Cr3GaSe8Ti in R3m, No. 160, 120° magnetically ordered state / AM05 / highest spin magnetic moment among all atomic sites 2.714 Bohr magnetons / magnetic energy difference ΔE vs. the FM-start calculation 44.39 meV per Cr atom